W2HfS2Se4 [P3m1, trigonal] by HISS -> calculated E_gap 0.0 eV